First-principles data

## bare monoclinic-phase HfO2 (001) substrate, surface Hf atom (bonded to 6 O; 0.8 Å below the adsorbate-free surface's top heavy atom) beside intact adsorbed SiH4, coverage 0.95 per nm²
HSE06 ΔSCF on r2SCAN+rVV10 geometries results
remark: its lab check passed, but had no case like this; the surface is metastable, as it has a lower form; its calibration, in a metal, may not carry over; at best metastable, as a reacted form is lower; a bond of the surface opens; less sure for a transition metal in a compound
core-level Hf 4f7/2 binding energy (from the vacuum level of the adsorbate-free surface, calibrated to one measured line): 22.23 eV